Simulation summary

With HSE, we obtain for Mg2ZnNiO4 (space group Cmmm, no. 65) (remark: not the ground state) a mean distance from Zn to its 6 nearest neighbours of 2.118 Å. With r²SCAN, we obtain for ordered Mg0.25Zn0.75Ge0.5Si0.5O3 (space group P1, no. 1) a mean distance from Zn to its 6 nearest neighbours of 2.209 Å. Calculations on ZnCdSiF8 (space group Cm) with r²SCAN yield a mean distance from Zn to its 6 nearest neighbours of 2.116 Å and a mean distance from Cd to its 6 nearest neighbours of 2.257 Å.